compound  space group  system  functional  remark  result
Ba3Ga2Ge2  Immm  -1.2% biaxial strain in the (001) plane  LDA  -  density of states within about 0.2 eV of the Fermi level 0.396 states/eV per atom
TiGaF6  R-3  -  OFR2  -  density of states within about 0.2 eV of the Fermi level 0.632 states/eV per atom; spin polarisation near the Fermi level 100 %; largest spin moment on one atom 0.895 μB
Mo₆NbTi  P4/mmm, #123  [110]–[001] shear strain: +4.5%  LAK  -  density of states within about 0.2 eV of the Fermi level 0.565 states/eV per atom
Ni5Sn  C2/m  -  PBEsol  -  density of states within about 0.2 eV of the Fermi level 1.211 states/eV per atom
CaO₆PPd  P312, #149  -  HISS  doubtful: the average over energy may be far from the value at the Fermi level itself, and can even change the other way  density of states within about 0.2 eV of the Fermi level 0.459 states/eV per atom
CaZnSn  P63/mmc  -  HSE06  -  density of states within about 0.2 eV of the Fermi level 0.088 states/eV per atom
Al₅Co  P4/mmm, #123  same cell size and shape as AgAl₅  HSE06  -  density of states within about 0.2 eV of the Fermi level 0.319 states/eV per atom
AgCo₂Sn₄  R-3m, #166  -  r2SCAN  doubtful  density of states within about 0.2 eV of the Fermi level 0.526 states/eV per atom
Ge₂SiSn₂  Cm, #8  -  WC  -  density of states within about 0.2 eV of the Fermi level 0.048 states/eV per atom
SrAgSb  P-6m2  on the lattice of BaAgSb  WC  -  density of states within about 0.2 eV of the Fermi level 0.165 states/eV per atom
CuGeSm  P4/nmm, #129  -  N12  not the ground state  density of states within about 0.2 eV of the Fermi level 2.256 states/eV per atom; spin polarisation near the Fermi level 80.40 %; largest spin moment on one atom 5.479 μB
Mo₂Re₂TaTi  Imm2, #44  at 20 GPa  MS-PBEl  -  density of states within about 0.2 eV of the Fermi level 1.009 states/eV per atom
La₃MgO  Pmmm, #47  -  PBEsol  -  density of states within about 0.2 eV of the Fermi level 1.030 states/eV per atom; shear modulus (Hill average) 25.39 GPa; Young's modulus (Hill average) 64.48 GPa; Poisson's ratio (Hill average) 0.270; longitudinal speed of sound in a polycrystal 3.735 km/s; transverse speed of sound in a polycrystal 2.096 km/s
AsGa₂Sb  R3m, #160  -  PBEsol  -  density of states within about 0.2 eV of the Fermi level 0.033 states/eV per atom
Co₃Ge₄Ni  C2/m, #12  -  r2SCAN+rVV10  -  density of states within about 0.2 eV of the Fermi level 0.442 states/eV per atom
NbSi4C5  R3m  -  r2SCAN  -  density of states within about 0.2 eV of the Fermi level 0.235 states/eV per atom
As₂FeSc₄Zr₂  Amm2, #38  -  HSE06  -  density of states within about 0.2 eV of the Fermi level 0.862 states/eV per atom
HfN₃NbZr  P3m1, #156  -  r2SCAN  -  density of states within about 0.2 eV of the Fermi level 0.331 states/eV per atom
As₂Bi₃Ga₃In₂  Imm2, #44  -  mBEEF  -  density of states within about 0.2 eV of the Fermi level 0.085 states/eV per atom
In₄NSb₃  P3m1, #156  -  TM  -  density of states within about 0.2 eV of the Fermi level 0.212 states/eV per atom
Cr₃In  Pm-3n, #223  -  WC  -  density of states within about 0.2 eV of the Fermi level 0.860 states/eV per atom
MnCoZn2  I4/mmm  at 3 GPa  OFR2  -  density of states within about 0.2 eV of the Fermi level 0.338 states/eV per atom; mean Fermi velocity 5.795 10⁵ m/s; spin polarisation near the Fermi level -16.76 %; largest spin moment on one atom 3.421 μB
orthorhombic BW  -  -1.2% isotropic strain within the (001) plane  r2SCAN  -  density of states within about 0.2 eV of the Fermi level 0.356 states/eV per atom; mean Fermi velocity 7.109 10⁵ m/s; energy relative to the unstrained cell 5.900 meV/atom; mean in-plane stress, positive in tension -8.029 GPa
Ag₃La₄Rh  Pmm2, #25  -2.25% isotropic strain within the (100) plane  HSE06  -  density of states within about 0.2 eV of the Fermi level 0.664 states/eV per atom; energy relative to the unstrained cell 5.567 meV/atom; mean in-plane stress, positive in tension -1.459 GPa
rocksalt CTi  Fm-3m, #225  uniaxially strained by -1% along [110]  HSE06  -  density of states within about 0.2 eV of the Fermi level 0.092 states/eV per atom
AuBa₂Ru  R3m, #160  -  PBEsol  -  density of states within about 0.2 eV of the Fermi level 0.812 states/eV per atom
CrFe2Ru  P4mm  -  r2SCAN  not the ground state  density of states within about 0.2 eV of the Fermi level 0.773 states/eV per atom; mean Fermi velocity 2.479 10⁵ m/s; spin polarisation near the Fermi level 26.95 %; largest spin moment on one atom 2.925 μB
Co₂RuTa  P4/mmm, #123  uniaxial [100] strain of +2.4%, laterally clamped  LDA  -  density of states within about 0.2 eV of the Fermi level 1.034 states/eV per atom; mean Fermi velocity 3.223 10⁵ m/s; energy relative to the unstrained cell 8.905 meV/atom; uniaxial stress, positive in tension 9.612 GPa
AuGa₂Hg  Cmcm, #63  -  r2SCAN  -  density of states within about 0.2 eV of the Fermi level 0.333 states/eV per atom
BaFe₂LaO₆  P4/mmm, #123  -  MS2  doubtful: the run may have ended in a false, metastable or unconverged electronic or spin state  density of states within about 0.2 eV of the Fermi level 0.734 states/eV per atom; spin polarisation near the Fermi level -77.40 %; largest spin moment on one atom 1.445 μB
ReV  P2₁/m, #11  [010]–[100] shear strain: +3%  BLYP  -  density of states within about 0.2 eV of the Fermi level 0.638 states/eV per atom; mean Fermi velocity 5.240 10⁵ m/s
GeNb  Immm, #71  -  LDA  -  density of states within about 0.2 eV of the Fermi level 0.304 states/eV per atom; mean Fermi velocity 3.269 10⁵ m/s